Calculated properties

Compound, Case, Theory, Remark, "Majority-channel Mo d-level centroid in the conduction band, E − E_VBM [eV]", "Bottom of the majority-spin Mo d level in the conduction band, above the valence band edge [eV]", top of the Mo d level in the majority-spin channel of the conduction band above the valence band maximum [eV], Filling fraction of the majority-spin Mo d state in the conduction band [%], Mo weight of the majority-spin Mo d level in the conduction band [%]
"molybdenum-doped α-Ga2O3 (R-3c), 3.12% Ga-site substitution, 1.3×10²¹ cm⁻³", "periodic dopants in the neutral charge state, lattice vectors of the r2SCAN-relaxed undoped host, spin-orbit effects omitted", LAK on r²SCAN geometries, not checked against measurements, 7.07, 6.87, 7.25, 0.0, 38
"Mo-doped Zn2SnO4 (P4122), 12.5% Mo_Sn, 1.5×10²¹ cm⁻³", "periodic dopants in the neutral charge state, lattice vectors of the r2SCAN-relaxed undoped host, spin-orbit effects omitted", HSE06 on r²SCAN geometries, not checked against measurements, 4.14, 4.07, 4.17, 0.0, 78